Computed values

With PW91, we obtain for monoclinic Ta$_3$Hf$_2$C$_5$ [Cm, No. 8] an average DOS within approximately ±0.4 eV of the Fermi level of 0.591 states/eV per atom.
With LDA, we obtain for a P substitutional on Cl in hexagonal zirconium trichloride [P6$_3$/mcm, No. 193] (on 1 of 18 sublattice sites) (remark: doubtful) an average DOS within approximately ±0.4 eV of the Fermi level of 0.130 states/eV per atom.
With SCAN, we obtain for a neutral Si vacancy (site 5 of 5) in SiC [Cm] (30-atom cell) (remark: doubtful) an average DOS within approximately ±0.4 eV of the Fermi level of 0.069 states/eV per atom.
With PBEsol, we obtain for a neutral Pt vacancy (site 3 of 3) in PtNiSi2 [Pm] (24-atom cell) an average DOS within approximately ±0.4 eV of the Fermi level of 0.306 states/eV per atom.
Calculations on tetragonal BaSrBi$_5$Sb [P4/mmm, No. 123] with r2SCAN (remark: doubtful) yield an average DOS within approximately ±0.4 eV of the Fermi level of 0.535 states/eV per atom.
Calculations on neutral antisite As on the Nb sublattice (site 2 of 2) in trigonal NbMoAs$_2$ [P$\bar{3}$m1, No. 164] (32-atom simulation cell) with PBEsol yield an average DOS within approximately ±0.4 eV of the Fermi level of 0.487 states/eV per atom.
Calculations on a Co substitutional on Si (site 6 of 9) in monoclinic SnGeCSi$_9$ [Cm, No. 8] (5.56% Co-doped) with PBEsol yield an average DOS within approximately ±0.4 eV of the Fermi level of 0.231 states/eV per atom.
With LAK, we obtain for a neutral Si-on-Hf antisite in FeB-type HfSi [Pnma] (32-atom cell) an average DOS within approximately ±0.4 eV of the Fermi level of 0.313 states/eV per atom.
Calculations on trigonal VTiMo$_2$N$_4$ [P$\bar{3}$m1, No. 164] with PBEsol yield an average DOS within approximately ±0.4 eV of the Fermi level of 0.369 states/eV per atom.
Calculations on Be9Mg2Ga [P-62m] with r2SCAN yield an average DOS within approximately ±0.4 eV of the Fermi level of 0.168 states/eV per atom, a VRH shear modulus G of 62.21 GPa, an E$_{VRH}$ of 150.2 GPa and a max. Γ phonon freq. (computed cell) of 614.0 cm⁻¹.
With PBE+D3(BJ), we obtain for SrCd [Pm-3m] an average DOS within approximately ±0.4 eV of the Fermi level of 0.704 states/eV per atom.
Calculations on neutral interstitial N in alpha-iron (32-atom simulation cell) with r2SCAN yield an average DOS within approximately ±0.4 eV of the Fermi level of 0.591 states/eV per atom, a DOS spin polarization near E$_F$ of -20.07 %, a net magnetic moment of the simulation cell (spin only) of 78.61 μ_B and a largest atomic spin magnetic moment of 2.715 μ_B.
With PBE+D3(BJ), we obtain for TiSnTe4 [P2/m] an average DOS within approximately ±0.4 eV of the Fermi level of 0.597 states/eV per atom.
Calculations on RuNiAl6 [P-6m2] with PBE yield an average DOS within approximately ±0.4 eV of the Fermi level of 0.300 states/eV per atom.
With r2SCAN, we obtain for Zn substituting for Sn (12-fold site) in La3Co4Sn13 [Pm-3n] (1 in 26) an average DOS within approximately ±0.4 eV of the Fermi level of 0.371 states/eV per atom.
Calculations on tetragonal SnPbGe$_2$ [P$\bar{4}$m2, No. 115] with PBE yield an average DOS within approximately ±0.4 eV of the Fermi level of 0.154 states/eV per atom.
Calculations on rhombohedral TiNbCN [R3m, No. 160] with PBEsol yield an average DOS within approximately ±0.4 eV of the Fermi level of 0.348 states/eV per atom.
Calculations on Sn substituting for Bi in CdGeBi2 [P-4m2] (25% Sn) with BLYP yield an average DOS within approximately ±0.4 eV of the Fermi level of 0.502 states/eV per atom.
With r2SCAN+rVV10, we obtain for O substituting for N (site 2 of 3) in Hf3Zr2N5 [C2/m] (1 in 15) an average DOS within approximately ±0.4 eV of the Fermi level of 0.306 states/eV per atom.
With LDA, we obtain for hexagonal MnTaSe$_2$Te$_2$ [P$\bar{6}$m2, No. 187] (remark: not the ground state) an average DOS within approximately ±0.4 eV of the Fermi level of 0.711 states/eV per atom, a DOS spin polarization near E$_F$ of -7.27 % and a largest atomic spin magnetic moment of 2.452 μ_B.
With LDA+SOC, we obtain for Y substituting for Hf (next to 4 C and 2 N) in Hf4C3N [Pm-3m] (25% Y) an average DOS within approximately ±0.4 eV of the Fermi level of 0.147 states/eV per atom.
With r2SCAN, we obtain for a neutral Ru vacancy (site 4 of 5) in Ru5Pt3 [Pmm2] (32-atom cell) an average DOS within approximately ±0.4 eV of the Fermi level of 1.139 states/eV per atom.
With r2SCAN, we obtain for a neutral Al vacancy (14-fold site) in ThFe4Al8 [C2/m] (26-atom cell) an average DOS within approximately ±0.4 eV of the Fermi level of 0.555 states/eV per atom, a DOS spin polarization near E$_F$ of -40.47 %, a net magnetic moment of the simulation cell (spin only) of 14.86 μ_B and a largest atomic spin magnetic moment of 2.217 μ_B.
With r2SCAN, we obtain for an O substitutional on N (site 1 of 3) in orthorhombic ZrTi$_4$N$_5$ [Immm, No. 71] (20% O-doped) an average DOS within approximately ±0.4 eV of the Fermi level of 0.477 states/eV per atom.